Relaxed structures from a DFT study of one Sc atom on free-standing monolayer 1T-PtS2 with two S vacancies, one in each face and as close as they can be

They can include metastable forms and reference structures, such as a clean host or a free molecule. Learned potentials proposed many of the starting structures, and made any amorphous part.

A slab (Pt16S30Sc, net moment 1 μB), relaxed in r2SCAN+rVV10:
47
Lattice="14.0943 0 0 -7.0471 12.206 0 0 0 16" pbc="T T F"
S 4.691 2.735 6.527
S 0.89 8.675 6.646
S 0.83 2.435 6.721
S 7.974 2.574 6.726
S 11.374 2.605 6.661
S -0.88 5.594 6.673
S 2.657 5.609 6.689
S 9.723 5.635 6.728
S 6.194 5.654 6.726
S 7.923 8.597 6.671
S -2.664 8.683 6.67
S 4.458 8.728 6.725
S -4.548 11.745 6.719
S -0.884 11.74 6.687
S 2.719 11.74 6.725
Pt 2.706 1.587 7.842
Pt 6.211 1.574 7.939
Pt 0.875 4.554 7.902
Pt 4.447 4.63 7.941
Pt -0.878 7.656 7.895
Pt 2.658 7.665 7.913
Pt -2.689 10.725 7.899
Pt 0.897 10.712 7.912
Pt 13.238 1.365 8.039
Pt 9.724 1.555 7.986
Pt -2.625 4.586 7.954
Pt 7.958 4.618 7.957
Pt -4.409 7.675 7.951
Pt 6.189 7.682 7.986
Pt 4.441 10.727 8.042
Pt 7.774 10.814 8.039
S 4.393 0.553 9.148
S 2.657 3.566 9.15
S 0.88 6.621 9.134
S -0.897 9.696 9.132
S 7.951 0.507 9.215
S -0.858 3.507 9.152
S 6.196 3.601 9.192
S 9.71 3.593 9.222
S 7.947 6.649 9.222
S -2.613 6.656 9.192
S 4.397 6.672 9.215
S -4.459 9.747 9.152
S 2.617 9.674 9.163
S 11.477 0.501 9.271
S 6.147 9.728 9.275
Sc 1.136 0.686 9.473

A slab (Pt16S30Sc, net moment 1 μB), relaxed in r2SCAN+rVV10:
47
Lattice="14.0943 0 0 -7.0471 12.206 0 0 0 16" pbc="T T F"
S 11.281 2.678 6.565
Pt 6.183 11.858 6.603
S 0.941 2.549 6.682
S 4.438 2.587 6.746
S 7.93 2.579 6.749
S -0.882 5.628 6.743
S 2.629 5.592 6.731
S 6.158 5.645 6.748
S 9.685 5.636 6.738
S -2.64 8.68 6.731
S 0.884 8.683 6.731
S -4.427 11.728 6.735
S -0.872 11.74 6.738
S 4.432 8.724 6.75
S 7.925 8.718 6.787
S 2.679 11.74 6.763
Pt 2.643 1.53 7.942
Pt 6.169 1.56 8
Pt 9.693 1.57 8
Sc 13.02 1.771 8.009
Pt -2.654 4.629 7.989
Pt 0.866 4.595 7.991
Pt 4.396 4.594 7.99
Pt 7.921 4.621 7.989
Pt -4.407 7.673 7.985
Pt -0.876 7.666 7.985
Pt 2.65 7.655 7.96
Pt 6.179 7.693 8.003
Pt -6.133 10.723 7.987
Pt -2.641 10.716 7.971
Pt 0.896 10.716 7.984
Pt 4.403 10.723 8.045
S 4.368 0.536 9.222
S 7.944 0.545 9.237
S 2.618 3.543 9.224
S 6.168 3.599 9.248
S 9.679 3.611 9.239
S 0.893 6.646 9.219
S 4.405 6.647 9.216
S -2.646 6.657 9.23
S 7.932 6.652 9.248
S -0.874 9.7 9.231
S 2.61 9.658 9.249
S 6.195 9.761 9.244
S -4.37 9.709 9.252
S 11.336 0.469 9.399
S -0.897 3.827 9.435

A slab (Pt16S30Sc, net moment 1 μB), relaxed in r2SCAN+rVV10:
47
Lattice="14.0943 0 0 -7.0471 12.206 0 0 0 16" pbc="T T F"
S 0.95 2.62 6.601
S 11.21 2.688 6.566
S 4.404 2.568 6.75
S 7.849 8.639 6.747
S 7.872 2.549 6.781
S -0.94 5.629 6.758
S 2.582 5.599 6.762
S 6.109 5.606 6.769
S 9.631 5.619 6.769
S -2.702 8.662 6.75
S 0.826 8.664 6.751
S 4.378 8.69 6.778
S -4.525 11.721 6.756
S -0.932 11.713 6.784
S 2.649 11.709 6.777
Pt 2.585 1.548 7.955
Pt 6.119 1.532 8.039
Pt 9.661 1.547 8.01
Sc -1.017 1.815 7.995
Pt 0.819 4.596 7.998
Pt 4.345 4.581 8.015
Pt 7.872 4.591 8.014
Pt 11.392 4.613 8.009
Pt 2.591 7.642 8
Pt 6.113 7.644 8.029
Pt -0.936 7.656 8.009
Pt 9.632 7.652 8.014
Pt -2.725 10.701 7.996
Pt 0.849 10.696 8.01
Pt 7.854 10.671 8.014
Pt 4.379 10.681 8.059
S 4.301 0.523 9.249
S 2.566 3.549 9.236
S 0.827 6.627 9.249
S -4.486 9.701 9.211
S 7.916 0.519 9.27
S 11.394 0.458 9.319
S 6.112 3.575 9.268
S 9.64 3.578 9.257
S -2.698 6.636 9.26
S 4.341 6.624 9.261
S 7.877 6.626 9.268
S -0.942 9.694 9.251
S 2.565 9.654 9.256
S 6.129 9.697 9.266
Pt 0.718 0.571 9.402
S -0.934 3.778 9.434

A slab (Pt16S30Sc, net moment 1 μB), relaxed in r2SCAN+rVV10:
47
Lattice="14.0943 0 0 -7.0471 12.206 0 0 0 16" pbc="T T F"
S -4.395 11.728 6.537
S 0.795 2.375 6.643
S -0.875 5.541 6.64
S 2.618 5.537 6.648
S 9.712 5.549 6.648
S -2.627 8.641 6.573
S 0.896 8.669 6.608
S 7.902 8.739 6.634
S -0.85 11.726 6.634
S 11.447 2.416 6.664
S 7.972 2.544 6.716
S 4.419 2.583 6.665
S 6.144 5.641 6.701
S 4.457 8.799 6.665
S 2.686 11.762 6.715
Pt 13.177 0.685 6.889
Pt -0.872 7.621 7.84
Pt -4.412 7.658 7.824
Pt 2.668 7.652 7.836
Pt -2.646 10.687 7.809
Pt -6.152 10.905 7.798
Pt 2.572 1.433 7.851
Pt 6.155 1.537 7.914
Pt 0.848 4.52 7.913
Pt 11.47 4.533 7.912
Pt 4.382 4.575 7.939
Pt 7.925 4.604 7.924
Pt 6.188 7.74 7.918
Pt 0.907 10.697 7.888
Pt 4.473 10.827 7.947
Pt 9.705 1.542 8.008
S -4.408 9.706 9.039
S 4.354 0.486 9.091
Sc -0.403 1.369 9.081
S -2.663 6.624 9.068
S 0.915 6.613 9.072
S 4.409 6.664 9.129
S 7.943 6.672 9.127
S -0.888 9.649 9.091
S 2.63 9.636 9.131
S 6.257 9.866 9.104
S 7.897 0.507 9.184
S 2.592 3.469 9.16
S 6.16 3.579 9.175
S 9.692 3.601 9.195
S -0.89 3.787 9.399
S 11.326 0.46 9.463

A slab (Pt16S30Sc, net moment 1 μB), relaxed in r2SCAN+rVV10:
47
Lattice="14.0943 0 0 -7.0471 12.206 0 0 0 16" pbc="T T F"
S 11.284 2.61 6.564
S 4.603 2.66 6.563
S 7.9 8.472 6.563
S 0.89 8.654 6.633
S 0.828 2.436 6.731
S 7.958 2.546 6.688
S -0.882 5.575 6.652
S 2.649 5.59 6.673
S 6.183 5.62 6.687
S 9.713 5.608 6.699
S -2.661 8.658 6.651
S 4.45 8.704 6.704
S -4.527 11.707 6.733
S -0.884 11.708 6.673
S 2.714 11.71 6.704
Pt 6.187 1.541 7.922
Pt 2.683 1.551 7.871
Pt 0.873 4.552 7.898
Pt 4.427 4.591 7.922
Pt 7.945 4.588 7.924
Pt 11.457 4.557 7.915
Pt -0.882 7.63 7.88
Pt 2.655 7.646 7.9
Pt 9.673 7.646 7.914
Pt -2.671 10.689 7.898
Pt 0.9 10.685 7.9
Pt 13.202 1.44 8.038
Pt 9.702 1.526 7.957
Pt 6.171 7.642 7.956
Pt 4.448 10.707 8.014
Pt 7.845 10.716 8.042
S 0.876 6.61 9.127
S -0.887 9.663 9.127
S 4.391 0.515 9.157
S 7.93 0.488 9.193
S 11.456 0.499 9.235
S -0.872 3.533 9.152
S 2.64 3.549 9.157
S 6.185 3.573 9.172
S 9.699 3.567 9.185
S -2.621 6.627 9.168
S 4.387 6.628 9.192
S 7.937 6.619 9.184
S -4.425 9.686 9.153
S 2.623 9.654 9.151
S 6.157 9.673 9.236
Sc 0.951 0.554 9.437

A slab (Pt16S30Sc, net moment 1 μB), relaxed in r2SCAN+rVV10:
47
Lattice="14.0943 0 0 -7.0471 12.206 0 0 0 16" pbc="T T F"
Pt -0.954 2.069 6.436
S 1.226 2.612 6.67
S 11.026 2.695 6.698
S -4.403 11.646 6.937
S 4.475 2.544 7.017
S -0.887 5.553 6.97
S 2.66 5.569 7.013
S 9.657 5.608 7.029
S -2.643 8.608 6.988
S 0.892 8.614 6.991
S 7.889 8.631 7.005
S 4.438 8.677 7.04
S -0.863 11.673 7.038
S 2.686 11.676 7.011
S 7.889 2.511 7.056
S 6.142 5.594 7.051
Pt 2.613 1.398 8.171
Pt 9.675 1.513 8.241
Pt 0.894 4.515 8.19
Pt 11.413 4.554 8.209
Pt -0.877 7.589 8.233
Pt -2.645 10.639 8.233
Pt -6.118 10.744 8.2
Pt 6.153 1.486 8.317
Pt 4.388 4.532 8.292
Pt 7.905 4.568 8.28
Pt 2.652 7.606 8.255
Pt 9.676 7.638 8.267
Pt 6.174 7.654 8.299
Pt 0.909 10.647 8.258
Pt 4.437 10.678 8.295
Sc -0.4 1.387 8.665
S 4.322 0.444 9.502
S 7.957 0.456 9.546
S 11.469 0.493 9.503
S 2.598 3.444 9.471
S 6.156 3.533 9.546
S 9.683 3.541 9.487
S -2.641 6.594 9.489
S 0.877 6.551 9.47
S 4.401 6.597 9.527
S 7.927 6.613 9.531
S -0.871 9.622 9.499
S 2.66 9.64 9.48
S -4.408 9.695 9.48
S 6.235 9.76 9.484
S -0.886 3.655 9.564

A slab (Pt16S30Sc, net moment 1 μB), relaxed in r2SCAN+rVV10:
47
Lattice="14.0943 0 0 -7.0471 12.206 0 0 0 16" pbc="T T F"
S 4.614 2.673 6.528
S 0.836 2.361 6.635
S 2.62 5.522 6.636
S 0.86 8.637 6.597
S 7.894 8.641 6.617
S -2.66 8.652 6.62
S 4.43 8.685 6.643
S -4.48 11.724 6.646
S -0.881 11.71 6.628
S 2.661 11.714 6.637
S 11.493 2.534 6.703
S 7.968 2.563 6.67
S -0.89 5.561 6.688
S 6.156 5.614 6.691
S 9.724 5.57 6.68
Pt 13.087 0.88 7.359
Pt 2.634 7.612 7.842
Pt -2.681 10.693 7.847
Pt 2.674 1.478 7.856
Pt 6.186 1.538 7.885
Pt 9.699 1.538 7.916
Pt 0.85 4.55 7.933
Pt 4.423 4.586 7.908
Pt 7.935 4.599 7.918
Pt -0.897 7.634 7.874
Pt 6.172 7.685 7.921
Pt 9.661 7.669 7.871
Pt 0.881 10.676 7.86
Pt 4.392 10.679 7.948
Pt -6.264 10.905 7.928
Pt -2.632 4.576 7.981
S 11.553 0.5 9.028
S 4.403 0.518 9.087
S 7.937 0.485 9.141
Sc 0.435 1.799 9.127
S 0.892 6.604 9.094
S -2.678 6.669 9.143
S 2.614 9.618 9.086
S -4.459 9.716 9.083
S -0.893 9.666 9.105
S 6.186 9.769 9.134
S 2.617 3.488 9.195
S 6.177 3.57 9.153
S 9.68 3.559 9.186
S 4.381 6.643 9.151
S 7.928 6.652 9.153
S -0.867 3.894 9.472

A slab (Pt16S30Sc, net moment 1 μB), relaxed in r2SCAN+rVV10:
47
Lattice="14.0943 0 0 -7.0471 12.206 0 0 0 16" pbc="T T F"
S 7.685 2.64 6.42
S 6.152 5.528 6.495
S -2.638 8.651 6.492
S 7.907 8.657 6.492
S -4.498 11.738 6.487
S 0.819 2.508 6.605
S 4.381 2.529 6.55
S 9.726 5.528 6.577
S -0.92 5.585 6.643
S 2.58 5.559 6.556
S 0.893 8.675 6.553
S 4.421 8.717 6.553
S -0.857 11.709 6.566
S 2.843 11.755 6.811
S 11.69 2.384 7.021
Pt 2.58 1.522 7.721
Pt 6.188 7.595 7.734
Pt 9.678 7.646 7.742
Pt -2.688 10.7 7.727
Pt 7.874 10.736 7.719
Pt 6.125 1.521 7.817
Pt 4.367 4.553 7.78
Pt 7.874 4.575 7.776
Pt 2.649 7.644 7.785
Pt -0.885 7.67 7.799
Pt 0.921 10.703 7.831
Pt 9.684 1.536 7.944
Pt 0.852 4.582 7.874
Pt -0.331 1.067 7.98
Pt -2.628 4.633 7.979
Pt 4.566 10.587 8.026
S -4.462 9.707 8.924
S 4.307 0.481 9.028
S 2.617 3.513 9.049
S 6.124 3.569 9.032
S 4.421 6.604 9.002
S 7.933 6.62 9.013
S -0.912 9.709 9.007
S 7.885 0.539 9.065
S -2.684 6.731 9.058
S 0.9 6.676 9.056
S 6.331 9.526 9.06
S 2.658 9.642 9.063
S 9.6 3.612 9.195
Sc 11.682 2.195 9.53
S -0.841 4.079 9.493
S 5.42 12.15 9.58

A slab (Pt16S30Sc, net moment 1 μB), relaxed in r2SCAN+rVV10:
47
Lattice="14.0943 0 0 -7.0471 12.206 0 0 0 16" pbc="T T F"
S 11.17 2.756 6.565
S -0.914 5.619 6.849
S 2.641 5.58 6.836
S 0.863 8.654 6.827
S 2.767 11.699 6.805
S 0.757 2.463 6.905
S 4.463 2.544 6.875
S 7.904 2.534 6.913
S 6.169 5.587 6.903
S 9.671 5.661 6.933
S 4.436 8.649 6.897
S 7.89 8.647 6.933
S -2.704 8.674 6.891
S -4.596 11.727 6.912
S -0.917 11.726 6.867
Sc 12.567 0.804 7.037
Pt 9.734 1.544 8.067
Pt 2.564 1.552 8.071
Pt -2.64 4.58 8.103
Pt 0.84 4.575 8.07
Pt 4.385 4.564 8.125
Pt 2.629 7.628 8.087
Pt -0.904 7.656 8.099
Pt 4.514 10.644 8.128
Pt -2.733 10.725 8.098
Pt 0.897 10.696 8.056
Pt 6.161 1.519 8.169
Pt 7.924 4.58 8.154
Pt 6.157 7.621 8.179
Pt 9.661 7.676 8.193
Pt 7.718 10.776 8.168
Pt 0.017 1.15 8.923
S 4.31 0.544 9.348
S 11.676 0.489 9.329
S 2.592 3.558 9.333
S 0.861 6.593 9.308
S -0.883 9.721 9.304
S 8.012 0.498 9.35
S 9.712 3.537 9.355
S -0.834 3.566 9.402
S 6.153 3.564 9.401
S -2.624 6.596 9.379
S 4.358 6.599 9.372
S 7.914 6.605 9.427
S 2.564 9.636 9.358
S 6.139 9.654 9.435
S -4.488 9.769 9.365
